According to GGA-PBEsol, the (100) surface of SrIr2Si2 (I4/mmm) (16.4 Å film) has an E_vac − EF of 4.08 eV.
At the r²SCAN level, PtRuTa2(100) surface (I4/mmm, #139) (thickness t = 8.1 Å) shows an E_vac − EF of 4.58 eV.
At the vdW-DF3-opt2 level, AuCu(110) surface (I41/amd, #141) (thickness t = 12.0 Å) shows an E_vac − EF of 5.03 eV.
At the optPBE-vdW level, H2PdRb2(100) surface (I4/mmm, #139) (thickness t = 10.6 Å) (remark: doubtful) shows an E_vac − EF of 2.74 eV.
At the r2SCAN+D3(BJ) level, a free-standing 2D crystal of MnRuSe2 (P-4m2, #115) (3L) (remark: doubtful) shows an E_vac − EF of 4.49 eV.
According to r²SCAN, ordered Mg0.2Zn0.8Rh(110) surface (P4/mmm, #123) (thickness t = 4.2 Å) has an E_vac − EF of 4.59 eV.
At the r2SCAN+SOC level, CuRhSe4(100) surface (P2/m, #10) (thickness t = 14.4 Å) shows an E_vac − EF of 5.93 eV.
At the HSE level, CMoNbRu(11-20) surface (P-6m2, #187) (thickness t = 6.0 Å) shows an E_vac − EF of 4.02 eV.
According to rev-vdW-DF2, the (100) surface of Ti5WGe2Si2 (Cmmm) (5.3 Å film) has an E_vac − EF of 4.01 eV.
At the r²SCAN level, the (100) surface of Sr2Zr2Sb2OF2 (I4/mmm) (6.5 Å film) shows an E_vac − EF of 2.99 eV.
At the r²SCAN level, the (0001) surface of Pd2CuSn4 (R-3m) (9.0 Å film) shows an E_vac − EF of 4.20 eV.
According to HSEsol, Ni3PdSc4(10-10) surface (R-3m, #166) (thickness t = 5.2 Å) has an E_vac − EF of 3.30 eV.
According to r²SCAN, Ga2Ni4SrY2(010) surface (C2/m, #12) (thickness t = 8.1 Å) has an E_vac − EF of 3.36 eV.
At the GGA-PBEsol level, Pt7V(100) surface (I4/mmm, #139) (thickness t = 9.7 Å) shows an E_vac − EF of 5.47 eV.
According to r2SCAN+rVV10, LaSb6Y5(010) surface (C2/m, #12) (thickness t = 13.1 Å) has an E_vac − EF of 4.05 eV.
According to r2SCAN+D3(BJ)-ATM, AgPt4(10-11) surface (R-3m, #166) (thickness t = 7.2 Å) has an E_vac − EF of 5.52 eV.
According to HSEsol, the (10-10) surface of Co3Zn (R-3m) (4.3 Å film) has an E_vac − EF of 4.45 eV.
At the r2SCAN+D4 level, the (010) surface of In3B2PAs4 (Imm2) (7.6 Å film) shows an E_vac − EF of 4.56 eV.
At the vdW-DF-C09 level, GeNi3Rh4(100) surface (I4/mmm, #139) (thickness t = 5.7 Å) shows an E_vac − EF of 4.96 eV.
According to r²SCAN, Ag2AlTi(110) surface (P4/mmm, #123) (thickness t = 4.2 Å) has an E_vac − EF of 4.28 eV.
At the GGA-PBEsol level, AlBMn(010) surface (C2/m, #12) (thickness t = 4.4 Å) shows an E_vac − EF of 4.38 eV.
At the v2-sregTM level, BaGa2MgZn(100) surface (I-4m2, #119) (thickness t = 6.8 Å) shows an E_vac − EF of 3.22 eV.
According to r²SCAN, C4HfNZr4(110) surface (I4/mmm, #139) (thickness t = 7.0 Å) has an E_vac − EF of 3.36 eV.
According to HSE03, a free-standing 2D crystal of Nb3S4 (P-3m1, #164) (2L) has an E_vac − EF of 5.80 eV.
According to HSE, the (010) surface of SnHgS2 (P-1) (10.4 Å film) has an E_vac − EF of 5.23 eV.
According to HSE, Al3Co2PtZr3(10-10) surface (P-62m, #189) (thickness t = 6.0 Å) has an E_vac − EF of 3.50 eV.
According to HSE, the (010) surface of WSi3C4 (Cm) (7.7 Å film) (remark: doubtful: this k-mesh is coarse for a metal) has an E_vac − EF of 4.65 eV.
At the GGA-PBEsol level, the (101) surface of HfTi2Si2 (P4/mbm) (9.0 Å film) shows an E_vac − EF of 3.73 eV.
At the r2SCAN+SOC level, AsBiCa2(110) surface (P4/mmm, #123) (thickness t = 7.5 Å) shows an E_vac − EF of 3.80 eV.
According to optPBE-vdW, TaTi8(110) surface (I4/mmm, #139) (thickness t = 12.2 Å) has an E_vac − EF of 4.30 eV.
At the GGA-PBEsol level, the (100) surface of TiCo3 (I4/mmm) (5.3 Å film) shows an E_vac − EF of 4.50 eV.
At the HSE level, GaGePt2Y(100) surface (P4/nmm, #129) (thickness t = 6.2 Å) shows an E_vac − EF of 4.11 eV.